{"compound": "La₄ZnSe₂S", "space_group": "P2/m", "method": "r²SCAN+rVV10", "DOS at EF [per eV per atom]": 0.48}
{"compound": "BaMgIrO6", "space_group": "P312", "method": "r²SCAN shifted to the HSE06 gap", "calculated absorption edge offset above Eg [eV]": 0.16, "photon energy at which the direct absorption coefficient reaches 10 μm⁻¹ [eV]": 1.41, "589 nm absorption coefficient due to k-conserving transitions [per μm]": 11, "limiting efficiency of a 0.5-micrometre-thick solar cell based on the direct absorption spectrum [%]": 27.6}